First-principles data

formula; space group; method; result
Pd2Zn3Al2; C2/m; DFT-r2SCAN; "absolute value of the nuclear quadrupole coupling constant of aluminum 3.42 MHz; frequency of the uppermost Al NQR line 0.978 MHz"
Ra2CrNbO6; Fm-3m; r2SCAN+U; "absolute value of the nuclear quadrupole coupling constant of oxygen 3.05 MHz; frequency of the uppermost O NQR line 0.915 MHz"
NaCaBiCl6; P-31c; r2SCAN+rVV10; "absolute value of the nuclear quadrupole coupling constant of calcium 0.614 MHz; frequency of the uppermost Ca NQR line 0.132 MHz; Bi-site V_zz 3.76 ×10²¹ V/m²; η of the EFG at Bi 0.00; absolute value of the nuclear quadrupole coupling constant of bismuth 38.4 MHz; frequency of the uppermost Bi NQR line 6.40 MHz"
Mg30CoAlO32; P4/mmm; r2SCAN+U; "absolute value of the nuclear quadrupole coupling constant of aluminum 8.40 MHz; frequency of the uppermost Al NQR line 2.52 MHz"
NaTaBr6; R-3; r2SCAN+rVV10; "absolute value of the nuclear quadrupole coupling constant of tantalum 9.35 MHz; frequency of the uppermost Ta NQR line 2.00 MHz; Br-site V_zz 20.9 ×10²¹ V/m²; η of the EFG at Br 0.09; absolute value of the nuclear quadrupole coupling constant of bromine 156 MHz; frequency of the uppermost Br NQR line 78.1 MHz"
MgTaRu2; P4/mmm; DFT-r2SCAN; "absolute value of the nuclear quadrupole coupling constant of tantalum 440 MHz; frequency of the uppermost Ta NQR line 94.4 MHz; Ru-site V_zz -2.94 ×10²¹ V/m²; η of the EFG at Ru 0.00; absolute value of the nuclear quadrupole coupling constant of ruthenium 32.6 MHz; frequency of the uppermost Ru NQR line 9.79 MHz"
Sr2BiH; P4/nmm; r2SCAN+rVV10; "absolute value of the nuclear quadrupole coupling constant of hydrogen 0.0027 MHz; frequency of the uppermost H NQR line 0.002 MHz"
SrBe6ON4; C2/c; DFT-r2SCAN; "absolute value of the nuclear quadrupole coupling constant of oxygen 1.50 MHz; frequency of the uppermost O NQR line 0.414 MHz"